First-principles data

[PBEsol on r²SCAN geometries] Ge in Fd-3m, knocked-on germanium atom, bonded to 4 Ge, 144-atom cell at 0 K, kicked about 3° off [100], 52° from pointing at a bonded neighbour, on a line that passes 1.9 Å from the Ge atom 1.5 Å ahead, one trajectory after a recoil of 17.2 eV (remark: not checked against measurements): excess energy of the relaxed damaged cell over the undamaged cell = 4.66 eV
[HSE06 on r²SCAN geometries] HfO2, knocked-on oxygen atom, monoclinic baddeleyite structure, axes a < b < c, β = 99°, bonded to 3 Hf, 192-atom cell at 0 K, kicked along [-1 -0.35 0.36], 68° from pointing at a bonded neighbour, on a line that passes 0.8 Å from the Hf atom 3.5 Å ahead, one trajectory after a recoil of 35.7 eV (remark: not checked against measurements): excess energy of the relaxed damaged cell over the undamaged cell = 5.21 eV
[r²SCAN] AlN in P6_3mc, knocked-on aluminum atom, wurtzite structure, bonded to 4 N, 192-atom cell at 0 K, kicked about 3° off [11-20], 33° from pointing at a bonded neighbour, on a line that passes 0.2 Å from the Al atom 3.1 Å ahead, one trajectory after a recoil of 61.6 eV (remark: not checked against measurements): excess energy of the relaxed damaged cell over the undamaged cell = 9.56 eV
[HSE06 on r²SCAN geometries] SiC in P6_3mc, knocked-on silicon atom, 4H polytype, on one of the polytype's inequivalent sites, bonded to 4 C, 192-atom cell at 0 K, kicked along [0 1 -1 0.21], 68° from pointing at a bonded neighbour, on a line that passes 1.7 Å from the Si atom 2.6 Å ahead, one trajectory after a recoil of 24.8 eV (remark: not checked against measurements): excess energy of the relaxed damaged cell over the undamaged cell = 14.52 eV
[PBEsol on r²SCAN geometries] Al2O3, knocked-on oxygen atom, corundum structure, bonded to 4 Al, 190-atom cell at 0 K, kicked about 3° off [0001], 49° from pointing at a bonded neighbour, on a line that passes 0.3 Å from the O atom 4.3 Å ahead, one trajectory after a recoil of 35.7 eV (remark: not checked against measurements): excess energy of the relaxed damaged cell over the undamaged cell = 10.61 eV
[HSE06 on r²SCAN geometries] SiGe in F-43m, knocked-on germanium atom, bonded to 4 Si, 144-atom cell at 0 K, kicked about 3° off [-1-1-1], 3° from pointing at a bonded neighbour, on a line that passes 0.1 Å from the Si atom 2.4 Å ahead, one trajectory after a recoil of 11.9 eV (remark: not checked against measurements): excess energy of the relaxed damaged cell over the undamaged cell = 7.59 eV
[PBEsol on r²SCAN geometries] SiO2, knocked-on oxygen atom, α-quartz structure, bonded to 2 Si, 180-atom cell at 0 K, kicked along [1 -0.75 -0.25 0.2], 66° from pointing at a bonded neighbour, on a line that passes 1.4 Å from the O atom 3.0 Å ahead, one trajectory after a recoil of 17.2 eV (remark: not checked against measurements): excess energy of the relaxed damaged cell over the undamaged cell = 7.36 eV
[r²SCAN molecular dynamics] MgO in Fm-3m, knocked-on oxygen atom, bonded to 6 Mg, 184-atom cell at 0 K, kicked along [-0.38 0.53 1], 33° from pointing at a bonded neighbour, on a line that passes 1.1 Å from the Mg atom 1.8 Å ahead (remark: not checked against measurements): E_stored (relaxed defects, E_PKA = 35.7 eV) = 10.05 eV
[RPBE on r²SCAN geometries] Si3N4, knocked-on nitrogen atom, β-Si3N4 structure, off the threefold axes, bonded to 3 Si, 182-atom cell at 0 K, kicked along [-0.5 1 -0.5 -0.02], 62° from pointing at a bonded neighbour, on a line that passes 0.0 Å from the N atom 4.8 Å ahead, one trajectory after a recoil of 29.7 eV (remark: not checked against measurements): excess energy of the relaxed damaged cell over the undamaged cell = 9.44 eV
[r²SCAN] C in Fd-3m, knocked-on carbon atom, bonded to 4 C, 184-atom cell at 0 K, kicked about 3° off [100], 52° from pointing at a bonded neighbour, on a line that passes 0.2 Å from the C atom 3.5 Å ahead, one trajectory after a recoil of 32.6 eV (remark: not checked against measurements; run without spin, though a magnetic state lies lower): excess energy of the relaxed damaged cell over the undamaged cell = 18.74 eV
[r²SCAN] Si2N2O, knocked-on oxygen atom, sinoite structure, axes c < b < a, bonded to 2 Si, 200-atom cell at 0 K, kicked along [-0.25 0.08 -1], 75° from pointing at a bonded neighbour, on a line that passes 0.5 Å from the Si atom 4.8 Å ahead, one trajectory after a recoil of 10.9 eV (remark: not checked against measurements): excess energy of the relaxed damaged cell over the undamaged cell = 7.25 eV
[PBEsol on r²SCAN geometries] GaN in P63mc, recoiling Ga atom, wurtzite structure, bonded to 4 N, 192-atom cell at 0 K, kicked about 3° off the line of one of its bonds, away from that neighbour, 67° from pointing at a bonded neighbour, 72° from the c axis, on a line that passes 1.3 Å from the Ga atom 4.3 Å ahead, one trajectory after a recoil of 24.8 eV (remark: not checked against measurements): excess energy of the relaxed damaged cell over the undamaged cell = 11.09 eV
[r²SCAN] GaAs in F-43m, knocked-on arsenic atom, bonded to 4 Ga, 144-atom cell at 0 K, kicked along [0.32 -0.48 1], 26° from pointing at a bonded neighbour, on a line that passes 1.1 Å from the Ga atom 2.2 Å ahead, one trajectory after a recoil of 17.2 eV (remark: not checked against measurements): excess energy of the relaxed damaged cell over the undamaged cell = 5.30 eV